Computed values

GGA-PBE predicts that S-site P in a sheet of MoSSe (8.33% P) has a total spin magnetic moment of the cell of 1 μ_B and a largest atomic spin magnetic moment of 0.135 μ_B.

optB88-vdW predicts that Ga-site Hg (site 3 of 4) in Ga4Te2SeS [P3m1] (6.25% Hg) (remark: doubtful) has a total spin magnetic moment of the cell of 0.267 μ_B and a largest atomic spin magnetic moment of 0.016 μ_B.

PBE+D3 gives a neutral Al monovacancy (next to 1 As and 3 P) in ordered AlP0.5As0.5 [R3m] (28-atom cell) a total spin magnetic moment of the cell of 2.908 μ_B and a largest atomic spin magnetic moment of 0.552 μ_B.

PBEsol+D3(BJ) predicts that Ge-site Sb in GeSi2O6 [C2] (1 in 4) has a total spin magnetic moment of the cell of 1 μ_B and a largest atomic spin magnetic moment of 0.199 μ_B.

optB88-vdW gives a neutral In monovacancy (site 1 of 3) in ordered In1.5Al0.5O3 [R3] (40-atom cell) a total spin magnetic moment of the cell of 3 μ_B and a largest atomic spin magnetic moment of 0.420 μ_B.

PBE+D3(BJ) predicts that O-site F in HfO2 [P-3m1] (1 in 18) (remark: doubtful: the moment doesn't fit the electron count, so bands are partly filled on this k-mesh) has a total spin magnetic moment of the cell of 0.861 μ_B and a largest atomic spin magnetic moment of 0.082 μ_B.

LDA gives Hf-site Nb (next to 6 S) in ordered HfS1.5Se0.5 [P3m1] (under -1.5% of biaxial strain in the (0001) plane, 1 in 8) (remark: doubtful) a total spin magnetic moment of the cell of 0.001 μ_B and a largest atomic spin magnetic moment of 0.000 μ_B.

GGA-PBEsol predicts that C-site P (site 5 of 5) in SiC [P3m1] (1 in 20) (remark: doubtful) has a total spin magnetic moment of the cell of 0.105 μ_B and a largest atomic spin magnetic moment of 0.002 μ_B.